Computed values

LaYCu4O8 in I-4, no. 82 by GGA-PBEsol => density of states within about 0.4 eV of the Fermi energy 0.401 states/eV per atom, DOS spin polarization near EF 16.58 %, maximum spin magnetic moment on a single atom 0.221 μB, formation energy referenced to the I41/a phases of LaCu2O4 and YCu2O4 2.905 meV/atom
GaAl4P2As3 in I-4m2, no. 119, (100) slab, 4.0 Å film by GGA-PBEsol => valence band maximum below the vacuum level 5.61 eV
AuIn, (001) film, about 13 Å thick by GGA-PBEsol (remark: doubtful) => density of states within about 0.2 eV of the Fermi energy 0.367 states/eV per atom
SrCa2LaIr in P2/m, no. 10, iron substituting for iridium (Fe_Ir), 1 in 6 by r2SCAN+rVV10 => density of states within about 0.4 eV of the Fermi energy 0.707 states/eV per atom, DOS spin polarization near EF -2.63 %, maximum spin magnetic moment on a single atom 2.825 μB
Ag2In3 in C2/m, no. 12 by r2SCAN+rVV10 => density of states within about 0.2 eV of the Fermi energy 0.344 states/eV per atom
LaZr2CrN4 in P2_1/m, no. 11, phosphorus substituting for nitrogen (P_N) (next to 1 Cr), 1 in 16 by r²SCAN => density of states within about 0.4 eV of the Fermi energy 0.415 states/eV per atom, DOS spin polarization near EF -1.88 %, net magnetic moment of the simulation cell (spin only) 8.006 μB, maximum spin magnetic moment on a single atom 1.909 μB
Ru3Co2Cu in Amm2, no. 38 by HSE (remark: doubtful: it includes the strain energy of another functional's geometry) => E_form 0.24 eV per atom
Y2RhGa6 in P-3, no. 147, neutral nitrogen at an interstitial site (N_i), 27-atom cell, from the pure elements by GGA-PBEsol => formation enthalpy 0.16 eV
Mg2Pb3S4Se in R-3m, (11-20) surface, 6.0 Å film by r²SCAN => valence band maximum below the vacuum level 4.74 eV
Mn2FeMoO6 in R3, no. 146, nitrogen substituting for oxygen (N_O) (site 1 of 2), 1 in 24 by r²SCAN (remark: doubtful: the cell isn't fully relaxed) => substitution energy E_sub 2.47 eV
CsNa2Bi in Pmmn, no. 59, neutral vacant cesium site (Va_Cs), 32-atom cell, from the pure elements by PET-OMat-S (machine-learned potential) => formation enthalpy 1.26 eV
NiGaAlO4 in Imma, no. 74, neutral gallium-on-nickel antisite defect (Ga_Ni), 28-atom cell by r²SCAN (remark: not the ground state; doubtful: the moment doesn't fit the electron count, so bands are partly filled on this k-mesh) => calculated largest spacing between adjacent energy levels near the Fermi level 1.570 eV, calculated electronic gap between occupied and empty levels 0.000 eV
GaAl2P3 in P3m1, no. 156, neutral vacant phosphorus site (Va_P) (next to 4 Al), 24-atom cell by HSE06+D3(BJ) (remark: doubtful: the k-mesh, or the interpolation on it, may be too coarse) => calculated largest spacing between adjacent energy levels near the Fermi level 0.909 eV, net magnetic moment of the simulation cell (spin only) 0.500 μB, maximum spin magnetic moment on a single atom 0.037 μB
TaAs in I4_1md, no. 109, bismuth substituting for arsenic (Bi_As), 1 in 18 by HSE => substitution energy E_sub 3.14 eV
FeSb2O6 in P4_2/mnm, no. 136, (100) slab, 9.4 Å film by GGA-PBEsol => workfunction 5.92 eV
Sc4PtNi2Au in R-3m, no. 166, (10-10) slab, 3.9 Å film by SevenNet-0 (machine-learned potential) => γ_surf 1.15 J/m2
Zr5P2Se4 in C2/m, no. 12, neutral vacant selenium site (Va_Se) (3-fold site), 33-atom cell by r2SCAN+D3(BJ) => density of states within about 0.4 eV of the Fermi energy 0.375 states/eV per atom
K3CaHP2O8 in C2/m, Si substituting for P, 1 in 8 by HSE => calculated largest spacing between adjacent energy levels near the Fermi level 4.992 eV, calculated electronic gap between occupied and empty levels 1.564 eV, net magnetic moment of the simulation cell (spin only) 1 μB, maximum spin magnetic moment on a single atom 0.414 μB
HfCoNiGa in F-43m, no. 216, aluminum substituting for gallium (Al_Ga), 1 in 8 by r²SCAN (remark: doubtful) => DOS spin polarization near EF 22.34 %
Ag3Al in C2/m, no. 12, (100) slab, 8.0 Å film by DFT-LDA (remark: doubtful: it includes the strain energy of another functional's geometry) => γ_surf 1.34 J/m2
LiInF3, (001) film, about 13 Å thick (on the ordered crystal's own axes), with Ga for the outermost In by HSE (remark: doubtful: this k-mesh is coarse for a metal) => workfunction 5.47 eV
MgPtPdGe in F-43m, (110) surface, 6.6 Å film by r2SCAN+rVV10 (remark: doubtful: it includes the strain energy of another functional's geometry) => γ_surf 1.11 J/m2
Sr2CaGa2Ge2 in Immm, no. 71, (010) slab, 6.9 Å film by optB88-vdW (remark: doubtful: it includes the strain energy of another functional's geometry) => γ_surf 0.97 J/m2
wurtzite-stannite Cu2ZnGeS4 in Pmn21, Fe substituting for Cu, 1 in 8 by r2SCAN+rVV10 (remark: doubtful: it includes the strain energy of another functional's geometry) => substitution energy E_sub 0.65 eV